Crystal & Symmetry & System & Method & Result \\
\hline
CaCdZn (010) surface & Ima2 & thickness t = 12.0 Å & DFT-PBE & average distance from each atom to its closest neighbor 2.851 Å; separation of the film's two opposite outermost atomic planes 10.78 Å; closest atom–atom distance 2.616 Å \\
Bi$_{2}$MnV (11$\bar{2}$0) surface & P$\bar{3}$m1 & thickness t = 6.3 Å & DFT-PBE & average distance from each atom to its closest neighbor 2.765 Å; separation of the film's two opposite outermost atomic planes 4.319 Å; closest atom–atom distance 2.667 Å \\
Fe5CoNi4 & P2/m & (110) surface, 6.4 Å film & DFT-PBEsol & average distance from each atom to its closest neighbor 2.393 Å; separation of the film's two opposite outermost atomic planes 5.685 Å; closest atom–atom distance 2.370 Å \\
F$_{2}$Sr & - & (110) thin film, ≈8 Å thick, Sr → Pb substitution at the outermost Sr sites & DFT-PBEsol & average distance from each atom to its closest neighbor 2.396 Å; z$_{max}$ − z$_{min}$ of the atomic positions 5.953 Å; nearest-neighbour distance from a substitution site to the rest of the slab 2.404 Å \\
SbGaSe2Te & R3m & sheet, 1 layer & PBE+D3(BJ) & average distance from each atom to its closest neighbor 2.763 Å; z$_{max}$ − z$_{min}$ of the atomic positions 6.618 Å; lattice parameter a 3.929 Å \\
Ge$_{2}$SeSn$_{2}$Te$_{3}$ (010) surface & Cm & thickness t = 10.8 Å & DFT-PBE & average distance from each atom to its closest neighbor 2.765 Å; separation of the film's two opposite outermost atomic planes 8.763 Å; closest atom–atom distance 2.635 Å \\
TaW$_{2}$ (001) surface & Fmmm & thickness t = 6.7 Å & DFT-PBEsol & average distance from each atom to its closest neighbor 2.741 Å; separation of the film's two opposite outermost atomic planes 4.463 Å; closest atom–atom distance 2.741 Å \\
Pd (111) surface & Fm$\bar{3}$m & thickness t = 18.2 Å & DFT-PBE & average distance from each atom to its closest neighbor 2.784 Å; separation of the film's two opposite outermost atomic planes 15.94 Å; closest atom–atom distance 2.783 Å \\
In & - & (111) film, about 10 Å thick, with Sr for the outermost In & DFT-PBE & average distance from each atom to its closest neighbor 3.225 Å; z$_{max}$ − z$_{min}$ of the atomic positions 8.815 Å; nearest-neighbour distance from a substitution site to the rest of the slab 3.373 Å \\
AuCuAl4 & I422 & (100) surface, 9.2 Å film & DFT-PBEsol & average distance from each atom to its closest neighbor 2.508 Å; separation of the film's two opposite outermost atomic planes 7.319 Å; closest atom–atom distance 2.457 Å \\
BiIn (100) surface & P4/nmm & thickness t = 14.7 Å & DFT-PBEsol & average distance from each atom to its closest neighbor 3.088 Å; separation of the film's two opposite outermost atomic planes 12.17 Å; closest atom–atom distance 3.055 Å \\
tetragonal WSi2 & I4/mmm & (001) surface, 15.7 Å film & DFT-PBE & average distance from each atom to its closest neighbor 2.582 Å; separation of the film's two opposite outermost atomic planes 14.28 Å; closest atom–atom distance 2.546 Å \\
Mg2Cd2Se3Te & P3m1 & (11-20) surface, 6.6 Å film & DFT-PBE & average distance from each atom to its closest neighbor 2.604 Å; separation of the film's two opposite outermost atomic planes 5.014 Å; closest atom–atom distance 2.505 Å \\
CdCu$_{2}$ (110) surface & I4/mmm & thickness t = 8.7 Å & DFT-PBE & average distance from each atom to its closest neighbor 2.564 Å; separation of the film's two opposite outermost atomic planes 6.891 Å; closest atom–atom distance 2.466 Å \\
CdHgSSe (11$\bar{2}$0) surface & P3m1 & thickness t = 8.6 Å & DFT-PBE & average distance from each atom to its closest neighbor 2.558 Å; separation of the film's two opposite outermost atomic planes 7.078 Å; closest atom–atom distance 2.480 Å \\
Co & - & (001) thin film, ≈9 Å thick, Co → Ru substitution at the outermost Co sites & DFT-PBEsol & average distance from each atom to its closest neighbor 2.448 Å; z$_{max}$ − z$_{min}$ of the atomic positions 7.124 Å; nearest-neighbour distance from a substitution site to the rest of the slab 2.536 Å \\